DFT-PBEsol predicts that orthorhombic Ni3Co3VMn [Amm2] has a density of states within about 0.2 eV of the Fermi level of 0.956 states/eV per atom, a spin polarisation near the Fermi level of 3.43 % and a largest spin moment on one atom of 2.837 μB.

PBEsol+SOC predicts that tetragonal MnZrGe [I4/mmm] has a net magnetic moment of 0.58 μB/atom.